Calculated properties

Compound & Space group & Case & Theory & Remark & Result \\
\hline
amorphous In2O3 (a-In2O3) & - & O atom (bonded to 4 In; 2.62 Å from the defect) at an O vacancy (charge +2; the missing O was bonded to 4 In; nearest metals In at 2.5 Å, In at 2.5 Å, In at 2.5 Å, In at 2.7 Å and In at 3.5 Å) & LAK on r2SCAN geometries & such values missed their lab check; a learned potential made the glass; the sign means little, as η is near 1 & oxygen-17 quadrupolar coupling C_Q -1.49 MHz \\
splitting of surface-bound MoO2Cl2 into adsorbed MoOCl2 and one oxygen adatom on the silicon-terminated (110) face of Mo3Si precovered with 14.8 hydrogen atoms per square nanometer & - & 1.35 nm² cell & RPBE//rev-vdW-DF2 & the layer rearranges into a higher form than its reference, and a lower one may exist; a lower path, on which other bonds change too, may exist & TS energy vs. gas-phase reactant 0.40 eV; TS energy shift, covered minus clean surface, gas-referenced 0.82 eV \\
silicon & Fd-3m, No. 227 & interstitial K at the perfect 60° dislocation, Burgers vector 1/2⟨110⟩, line along ⟨110⟩, glide plane (111), core structure: glide set, with a 5/7 ring and its core atoms paired along the line, one defect per 15.4 Å of line & r2SCAN & - & nearest-neighbor distance of K at the dislocation core, charge state +1 3.03 angstrom; Löwdin Q(K), core site, charge state +1 0.82 e; distance of the lowest-energy site from the dislocation core centre, charge state +1 0.3 angstrom; ΔV/V (Voronoi) of its most favorable site in the clean core (q = +1) 4.3 % \\
gas-phase ion-pair formation e⁻ + CrCp(NH2) → CrCp⁺ + NH2⁻ + e⁻ & - & - & B2GP-PLYP-D3(BJ)//ωB97X-D3(BJ) & not checked against measurements & thermochemical threshold E_th(0 K) 9.31 eV \\
the reactant complex of the gas-phase ligand exchange Ti(N(CH3)2)3Cp + AlCl3 → Ti(N(CH3)2)3Cl + AlCpCl2 & - & singlet & PBE0-D3(BJ)//ωB97X-D3(BJ) & not checked against measurements & enthalpy minus the summed enthalpies of the isolated reactants, all at 298 K -175.7 kJ/mol \\
aluminum nitride & - & lithium-on-aluminum substitution complexed with a zinc-on-aluminum substitution (LiAl–ZnAl), charge -1, spin 1, about Cs symmetry, nucleus: Zn with 4 N at 1.98 to 2.04 Å, part of the defect, 3.16 Å from the atom with the most spin & PBEsol on HSE06 geometries & - & eQV_zz/h (⁶⁷Zn) 17.6 MHz; ∫(ρ↑ − ρ↓) dV over the atom's Voronoi cell 0.044 electrons \\
amorphous 5:1:3 indium-gallium-zinc oxide & - & O atom (bonded to 2 In and 1 Ga; 3.79 Å from the defect) at an O vacancy with one H 3.7 Å away (charge +1; as H on metal; the missing O was bonded to 3 In and 1 Zn; the metals nearest to the vacant site are Zn at 1.6 Å, In at 2.1 Å, In at 2.6 Å, Zn at 3.0 Å and In at 3.0 Å) & LAK on r2SCAN geometries & such values missed their lab check; a learned potential made the glass & oxygen-17 quadrupolar coupling C_Q 3.39 MHz \\
non-crystalline SnO2 & - & one Ne atom & rev-vdW-DF2 on r2SCAN+rVV10 geometries & not checked against measurements; a learned potential made the glass & solution energy at the most stable site (relative to the free gas, negative if bound, median of 5 cells) 0.71 eV \\
amorphous Ga-Zn-O with Ga:Zn = 1:5 & - & Zn atom (bonded to 4 O; 2.50 Å from the defect) at an O vacancy holding two H (charge +2; as one H on metal and a hydroxyl; the missing O was bonded to 1 Ga and 3 Zn; nearest metals Ga at 1.7 Å, Zn at 2.1 Å, Zn at 2.1 Å, Zn at 2.3 Å and Zn at 3.4 Å) & r2SCAN & not checked against measurements; a learned potential made the glass; without the cell's charged background, about 0.2 eV higher per unit of positive charge; with the core hole its sign may differ & initial-state ΔBE(Zn 1s) vs. the Zn mean in the defect-free film 0.29 eV; change in the atom's initial-state Zn 1s binding energy on introducing the defect 0.61 eV \\
alpha-quartz silicon dioxide & P3221, No. 154 & hafnium-on-silicon substitution complexed with a hafnium-on-silicon substitution (HfSi–HfSi), charge -1, spin 1/2, about C1 symmetry, nucleus: O with 2 Hf at 1.93 to 1.97 Å, 1.97 Å from the atom with the most spin & r2SCAN on HSE06 geometries & - & ∫(ρ↑ − ρ↓) dV over the atom's Voronoi cell 0.090 electrons \\
diamond(100)-(2×1):H (one H on each dimer atom) with 2.0 HCl/nm² adsorbed & - & 1.01 nm² cell & r2SCAN+rVV10 & a rebuilt layer, which a real surface needn't reach & mean Bader charge before modification of surface C bonded to 1 Cl of the added atoms 0.01 e; mean net atomic charge (Bader) after modification, surface C with 1 added Cl neighbours 0.09 e; ⟨d(C–C)⟩ of the intact back bonds before modification for surface C bonded to 1 of the added Cl atoms 1.566 angstrom; post-modification average C–C back-bond distance (unbroken bonds) at surface C sites with 1 added Cl 1.573 angstrom \\
tantalum mononitride & P-6m2, No. 187 & zinc-on-nitrogen substitution (ZnN) & RPBE on r2SCAN geometries & not checked against measurements; may not be converged with the cell's size & Zn impurity formation energy, referenced to bulk Zn and N2 8.53 eV \\